Simulation summary

Formula  Method  Remark  log10(kf/s⁻¹) at 200 °C, per site at unit coverages  log10(kf/s⁻¹) at 300 °C, per site at unit coverages  log10(kf/s⁻¹) at 400 °C, per site at unit coverages  300 °C reverse rate constant per site at unit coverages, log10(k/s⁻¹)
cyclo[CH(O)CH₂CH₂CHCHCH₂CH₂CH]* + O* → cyclo[CCH(O)CH₂CH₂CHCHCH₂CH₂]* + OH* on Ir(111)  harmonic transition-state theory on optB88-vdW//rev-vdW-DF2  the same calculation in rev-vdW-DF2 missed its lab check on barriers  2.9  4.7  6.1  3.2
CH₃OH + O → CH₃O + OH reaction with all species adsorbed on Ru(101̄1)  harmonic transition-state theory on RPBE//rev-vdW-DF2  -  7.8  8.5  9.0  8.1